Calculated properties

## WPO4F (C2/c), neutral vacant fluorine site (Va_F), 28-atom cell, from the pure elements
r²SCAN results
formation enthalpy: 1.85 eV

## black ZnP2, beryllium-for-zinc substitution (Be_Zn) (site 1 of 2), 1 in 8
HISS results
computed largest gap near E_F: 1.834 eV
computed gap between the highest occupied and lowest unoccupied levels: 1.834 eV
experimental value: undoped ZnP2 (black modification (type 2), P21/c): band gap = 1.6 eV (single crystal, 2 K, from D exciton series, E perpendicular to c)

## ScZr4N (P-1), neutral vacant nitrogen site (Va_N), 36-atom cell
HSE12s results
density of states within about 0.4 eV of the Fermi energy: 0.713 states/eV per atom

## Ta6FeRu (C2/m)
optPBE-vdW results
density of states within about 0.4 eV of the Fermi energy: 0.761 states/eV per atom

## IrIn2BiO8(010) (Cmmm), 3.5 Å film
HSE06 results
remark: not the ground state
⟨d_NN⟩: 1.998 Å
vertical distance between the film's topmost and bottommost nuclei: 2.502 Å
smallest interatomic separation: 1.917 Å

## TaPt2(010) (Immm), 9.8 Å film
r²SCAN results
specific surface energy: 3.08 J/m^2

## Ba3PbTi2Nb2O12 (I4mm)
r²SCAN results
computed E_gap: 0.00 eV

## Ba3Ta2TiO9 (P-3m1)
r2SCAN+SOC results
density of states within about 0.4 eV of the Fermi energy: 0.252 states/eV per atom

## Hf5Fe4Ga (P4/mmm)
PET-OMat-S (machine-learned potential) results
volume: 16.1 Å³ per atom

## ScCuOS(101) (P4/nmm), 6.6 Å film
HSE06 results
computed direct gap E_g,dir: 2.899 eV

## SrRuTeO6 (P312), neutral vacant oxygen site (Va_O), 27-atom cell
PBEsol results
computed gap between the highest occupied and lowest unoccupied levels: 0.162 eV

## Y3Sb2Se (P-3m1)
PET-OMAD-S (machine-learned potential) results
c44: 56.52 GPa
Poisson's ratio ν_H in the Hill approximation: 0.276
polycrystalline longitudinal elastic wave velocity v_l: 4.303 km s⁻¹
transverse elastic wave velocity in the polycrystal: 2.394 km s⁻¹
Θ_D (elastic): 265.8 K

## Pb5S3Se2(110) (I4/mmm), 6.0 Å film
PBEsol results
specific surface energy: 0.18 J/m^2

## W2MoSe2Te4 (P-6m2), niobium-for-molybdenum substitution (Nb_Mo), 1 in 4
HSE06 results
computed gap between the highest occupied and lowest unoccupied levels: 0.000 eV

## stannite Cu2HgSiTe4 (I-42m), Zn substituting for Hg, 1 in 5
rev-vdW-DF2 results
remark: doubtful: it includes the strain energy of another functional's geometry
substitutional energy: -0.57 eV

## PbBi2Po4 (R-3m)
HISS results
computed direct gap E_g,dir: 0.361 eV
reciprocal of the direction-averaged inverse hole effective mass: 0.082 m_e